First-principles data

a mean-field microkinetic model on r2SCAN+rVV10//rev-vdW-DF2 (worse than guessing on published processes) run on thermal Ir ALD on Ir(111) with CpIr(butadiene) as the precursor and (CH3)3CNH2 as the co-reactant, doses: 10 Pa for 2 s then 100 Pa for 10 s, with 5 s purges (remark: this model missed its lab check; the model has no sink for the precursor's carbon, so any that stays limits growth; no growth of Ir, with solid C favoured; that may be false, as this functional puts deposition too far uphill) finished: net number of Ir atoms deposited per unit area per cycle at 100 °C = 0.00 atoms/nm², net number of Ir atoms deposited per unit area per cycle at 200 °C = 0.00 atoms/nm², net number of Ir atoms deposited per unit area per cycle at 300 °C = 0.00 atoms/nm², net number of Ir atoms deposited per unit area per cycle at 400 °C = 0.00 atoms/nm²
a mean-field microkinetic model on optB88-vdW//rev-vdW-DF2 (worse than guessing on published processes) run on thermal ALD of IrSi on Si-terminated IrSi(011) (axes b < a < c) from Ir(EtCp)(cod), then SiHCl3, then H2, doses: 10 Pa for 2 s then 100 Pa for 10 s then 100 Pa for 10 s, with 5 s purges, cod: 1,5-cyclooctadiene (remark: this model missed its lab check; growth from the precursor alone may be false; the model has no sink for the precursor's carbon, so any that stays limits growth; some by-products' volatility is assumed; no growth of IrSi, with solid SiC favoured; that may be false, as this functional puts deposition too far uphill) finished: net number of Ir atoms deposited per unit area per cycle at 300 °C = 0.00 atoms/nm², net number of Si atoms deposited per unit area per cycle at 300 °C = 0.00 atoms/nm²